* gaseous GaF2(py), name: difluoro(pyridine)gallium: ωB97M-V//ωB97X-D3(BJ) (remark: not checked against measurements) ionization energy (adiabatic) 6.38 eV
* gaseous Zn(NHtBu), name: (tert-butylamido)zinc: PBE0-D3(BJ)//ωB97X-D3(BJ) (remark: not checked against measurements; the ion is at best metastable) ionization energy (adiabatic) 7.32 eV
* gaseous Fe(CO)2(SMe2), name: dicarbonyl(dimethyl sulfide)iron: ωB97M-V//ωB97X-D3(BJ) (remark: not checked against measurements; a ground state's spin is unsure) ionization energy (adiabatic) 5.65 eV
* gaseous n-C3F7OCH3, name: heptafluoropropyl methyl ether: r2SCAN-D4//ωB97X-D3(BJ) (remark: not checked against measurements) IP_ad (cation is a complex of weakly interacting fragments) 10.68 eV, AEA (anion consists of loosely bound fragments) 1.01 eV, E(neutral) − E(anion) at the optimised anion geometry (weakly bound fragments) 4.71 eV
* gaseous RhO3, name: rhodium trioxide: B2GP-PLYP-D3(BJ)//ωB97X-D3(BJ) (remark: not checked against measurements; a ground state's spin is unsure) ionization energy (adiabatic) 11.43 eV
* gaseous AlEtCl, name: chloro(ethyl)aluminium: ωB97M-V//ωB97X-D3(BJ) ionization energy (adiabatic) 6.73 eV
* gaseous Si(SiMe3)F3, name: trifluoro(trimethylsilyl)silane: r2SCAN-D4//ωB97X-D3(BJ) ionization energy (adiabatic) 9.10 eV
* gaseous C6H5Cl, name: chlorobenzene: r2SCAN-D4//ωB97X-D3(BJ) ionization energy (adiabatic) 8.76 eV
* gaseous ZnEt(tBu), name: (tert-butyl)(ethyl)zinc: B2GP-PLYP-D3(BJ)//ωB97X-D3(BJ) (remark: not checked against measurements) ionization energy (adiabatic) 7.55 eV
* gaseous SiBrI2, name: bromodiiodosilyl radical: PBE0-D3(BJ)//ωB97X-D3(BJ) ionization energy (adiabatic) 7.41 eV
* gaseous [ZnCl2]2, name: zinc dichloride dimer: ωB97M-V//ωB97X-D3(BJ) (remark: not checked against measurements) ionization energy (adiabatic) 11.12 eV, vertical first electron affinity 0.49 eV, AEA with rearrangement upon electron attachment 1.91 eV, vertical detachment energy of the rearranged anion 3.60 eV
* gaseous Ta(OH), name: hydroxotantalum: CCSD(T)//ωB97X-D3(BJ) (remark: not checked against measurements; spin-contaminated; a ground state's spin is unsure) ionization energy (adiabatic) 6.95 eV
* gaseous VMe, name: methylvanadium: ωB97M-V//ωB97X-D3(BJ) (remark: not checked against measurements; a structure keeps a stray imaginary mode) ionization energy (adiabatic) 6.67 eV
* gaseous MgClI, name: chloroiodomagnesium: r2SCAN-D4//ωB97X-D3(BJ) (remark: not checked against measurements) ionization energy (adiabatic) 9.58 eV, vertical first electron affinity 0.55 eV, EA (adiabatic) 1.28 eV, anion VDE 1.97 eV
* gaseous (CH3)2NCHCH2CH3: ωB97M-V//ωB97X-D3(BJ) (remark: not checked against measurements) ionization energy (adiabatic) 5.02 eV
* gaseous TeO2, name: tellurium dioxide: CCSD(T)//ωB97X-D3(BJ) (remark: not checked against measurements; spin-contaminated) ionization energy (adiabatic) 10.92 eV
* gaseous Ti(MeCp)I2, name: diiodo(methylcyclopentadienyl)titanium: ωB97M-V//ωB97X-D3(BJ) (remark: not checked against measurements) ionization energy (adiabatic) 7.64 eV
* gaseous FeCl3, name: iron trichloride: r2SCAN-D4//ωB97X-D3(BJ) (remark: not checked against measurements; a ground state's spin is unsure) ionization energy (adiabatic) 10.85 eV
* gaseous SiF2Cl, name: chlorodifluorosilyl radical: ωB97M-V//ωB97X-D3(BJ) ionization energy (adiabatic) 8.45 eV, EA (adiabatic) 2.77 eV
* gaseous CF3CF2CHOH: ωB97M-V//ωB97X-D3(BJ) (remark: not checked against measurements) ionization energy (adiabatic) 8.12 eV
* gaseous TiCl4(PH3), name: tetrachloro(phosphine)titanium: PBE0-D3(BJ)//ωB97X-D3(BJ) (remark: not checked against measurements; DFT may falsely share the charge between the ion's pieces) IP_ad (cation is a complex of weakly interacting fragments) 9.22 eV
* gaseous AlCl2, name: aluminium dichloride: r2SCAN-D4//ωB97X-D3(BJ) ionization energy (adiabatic) 7.96 eV
* gaseous IrF3(NH2), name: amidotrifluoroiridium: PBE0-D3(BJ)//ωB97X-D3(BJ) (remark: not checked against measurements; a ground state's spin is unsure) ionization energy (adiabatic) 10.21 eV
* gaseous WCl2(NH2), name: amidodichlorotungsten: ωB97M-V//ωB97X-D3(BJ) (remark: not checked against measurements; a ground state's spin is unsure) ionization energy (adiabatic) 7.70 eV, EA (adiabatic) 1.03 eV, anion VDE 1.05 eV
* gaseous CFClI2, name: chlorofluorodiiodomethane: PBE0-D3(BJ)//ωB97X-D3(BJ) (remark: not checked against measurements) first adiabatic ionization energy (cation relaxes to a rearranged structure) 9.14 eV, vertical first electron affinity 1.02 eV, EA (adiabatic) 1.85 eV, anion VDE 2.73 eV
* gaseous GeF4, name: germanium tetrafluoride: B2GP-PLYP-D3(BJ)//ωB97X-D3(BJ) (remark: not checked against measurements) ionization energy (adiabatic) 14.93 eV, vertical first electron affinity 0.19 eV, EA (adiabatic) 1.37 eV, anion VDE 3.63 eV
* gaseous BI2, name: boron diiodide: B2GP-PLYP-D3(BJ)//ωB97X-D3(BJ) ionization energy (adiabatic) 6.72 eV
* gaseous TiOF2, name: difluorooxotitanium: ωB97M-V//ωB97X-D3(BJ) (remark: not checked against measurements) ionization energy (adiabatic) 11.48 eV, vertical first electron affinity 1.60 eV, EA (adiabatic) 1.92 eV, anion VDE 2.27 eV
* gaseous GaMeI2, name: diiodo(methyl)gallium: B2GP-PLYP-D3(BJ)//ωB97X-D3(BJ) (remark: not checked against measurements) ionization energy (adiabatic) 8.92 eV, EA (adiabatic) 1.38 eV
* gaseous Ta(NEt2)2, name: bis(diethylamido)tantalum: ωB97M-V//ωB97X-D3(BJ) (remark: not checked against measurements; a ground state's spin is unsure; spin-contaminated) first adiabatic ionization energy (cation relaxes to a rearranged structure) 5.51 eV
* gaseous AlH2(NHMe), name: dihydrido(methylamido)aluminium: PBE0-D3(BJ)//ωB97X-D3(BJ) (remark: not checked against measurements) ionization energy (adiabatic) 8.54 eV
* gaseous RuOI, name: iodooxoruthenium: B2GP-PLYP-D3(BJ)//ωB97X-D3(BJ) (remark: not checked against measurements; a ground state's spin is unsure) ionization energy (adiabatic) 8.78 eV, EA (adiabatic) 2.45 eV